Experiment gives Ge0.8Si0.2 (alloy, Fd-3m) a band gap of 0.86 eV (single crystal). At the PBEsol level, ordered Ge0.8Si0.2 [C2/m, no. 12] shows a computed energy band gap of 0.3 eV.
According to PBE, a Sb-on-Ge substitution (SbGe) (site 2 of 6) in ordered Ge0.6Si0.4 [P1, no. 1] (on 1 of 18 sublattice sites) (remark: doubtful: it includes the strain energy of another functional's geometry) has a substitution energy E_sub of 0.9 eV.
At the PET-MAD-S 1.6 (machine-learned potential) level, Nb substituting for Ir in RuIrO4 [Cmmm] (1 in 4) shows a substitution energy E_sub of -5.4 eV.
As measured, undoped La2O3 (P-3m1) has a band gap of 5.5 eV. At the PBE+D3(BJ) level, a neutral missing O atom (VO) in La2O3 [P6/mmm, no. 191] (biaxially strained by +2% in the (0001) plane, cell of 30 atoms) (remark: doubtful: the moment doesn't fit the electron count, so bands are partly filled on this k-mesh) shows a computed largest eigenvalue gap in the neighborhood of the Fermi level of 1.643 eV and a computed HOMO-LUMO gap of 0.000 eV.
According to LDA, a Zn-on-Al substitution (ZnAl) (site 2 of 6) in ordered Ga0.25Al0.75N [Pm, no. 6] (on 1 of 12 sublattice sites) (remark: doubtful: it includes the strain energy of another functional's geometry) has a substitution energy E_sub of 4.5 eV.
At the optB88-vdW level, a (11-20) slab of BaHfN2 [R3m, no. 160] (film thickness 5.5 Å) shows a surface energy γ of 1.1 J/m^2.
At the PBE0@PBE level, a 2D form of SnSO4 shows an EA of 2.9 eV.
According to rev-vdW-DF2, a neutral native Mo interstitial (Mo(i)) in TaMoS2Te2 [P-6m2, no. 187] (24-atom simulation cell) has a density of states within about 0.4 eV of the Fermi energy of 0.584 states/eV per atom.
At the HSE06 level, a Bi-on-W substitution (BiW) (next to 3 S and 3 Se) in ordered WS0.5Se1.5 [P3m1, no. 156] (on 1 of 8 sublattice sites) shows a computed largest eigenvalue gap in the neighborhood of the Fermi level of 0.303 eV, a computed HOMO-LUMO gap of 0.000 eV, a net spin magnetic moment per cell of 1 μB and a largest single-site spin moment (m_max) of 0.255 μB.
According to PBEsol, a (11-20) slab of ordered Ge2.5Si0.5C [P3m1, no. 156] (film thickness 3.6 Å) has an EA of 4.2 eV.
At the LAK level, a neutral missing B atom (VB) in YB6 [Pm-3m, no. 221] (28-atom cell, Y-rich growth conditions) (remark: doubtful: it includes the strain energy of another functional's geometry) shows a defect formation energy of 2.5 eV.
At the PBEsol level, a neutral W-on-Mo antisite defect (WMo) in ordered Hf0.5Zr0.5W0.5Mo1.5 [R3m, no. 160] (24-atom simulation cell) shows an average outward displacement of the defect's nearest neighbors of 0.006 Å and a maximum host-atom displacement of 0.007 Å.
At the PBE level, Hf2Si [I4/mcm, no. 140] shows a density of states within about 0.4 eV of the Fermi energy of 0.435 states/eV per atom.
According to LDA, a neutral Te-on-Ag antisite defect (TeAg) in AgSbTe2 [R-3m, no. 166] (28-site supercell, all Δμ = 0 relative to the elemental phases) (remark: doubtful: it includes the strain energy of another functional's geometry) has a defect formation energy of 0.2 eV.
According to PBEsol, a Ge-on-N substitution (GeN) in a sheet of BN (on 1 of 16 sublattice sites) has a computed largest eigenvalue gap in the neighborhood of the Fermi level of 2.580 eV and a computed HOMO-LUMO gap of 0.553 eV.
According to HSE06, a neutral S-on-W antisite in a sheet of WS2 (36-atom cell) has an ionization potential of 5.6 eV.
According to r2SCAN, a thin (100)-oriented layer of AgCuIn4 (~10 Å thick) (remark: doubtful) has a density of states within about 0.2 eV of the Fermi energy of 0.432 states/eV per atom.
When ZrO2 (phase not stated) is measured, the electron affinity is 2.07 eV. At the PBE level, a (001) slab of monoclinic ZrO2 [P21/c, no. 14] (film thickness 10.3 Å) shows an EA of 3.4 eV.
At the PBEsol level, a neutral Al vacancy (site 1 of 4) in GaAl2N3 [P3m1] (48-atom cell) (remark: doubtful: the moment doesn't fit the electron count, so bands are partly filled on this k-mesh) shows a net spin magnetic moment per cell of 2.652 μB and a largest single-site spin moment (m_max) of 0.226 μB.
At the PBEsol level, a Si-on-Sb substitution (SiSb) in zinc-blende GaSb (on 1 of 16 sublattice sites) (remark: doubtful) shows a substitution energy E_sub of 0.6 eV.
At the PBE level, a Bi-on-Cu substitution (BiCu) in a sheet of CuO (dopant: Bi, 25%) (remark: doubtful) shows a WF of 4.4 eV.
According to PBEsol, a sheet of SbVTe2Se2 has a mean NN distance of 2.608 Å, a thickness d from the bottommost to the topmost atom of 3.665 Å, a unit-cell edge length a of 3.531 Å, a b-axis lattice constant of 6.963 Å, a Se–neighbour distance averaged over the 3 closest atoms of 2.586 Å and a Te–neighbour distance averaged over the 3 closest atoms of 2.870 Å.
At the r2SCAN level, a neutral Ca vacancy in CaHfNi2C2 [P-4m2] (24-atom cell) shows a density of states within about 0.4 eV of the Fermi energy of 0.493 states/eV per atom.
At the PET-OMat-S+D3(BJ) (machine-learned potential) level, Hf2SSe3 [C2/m] shows a Voigt–Reuss–Hill shear modulus of 28.05 GPa and a Hill Young's modulus EH of 67.75 GPa.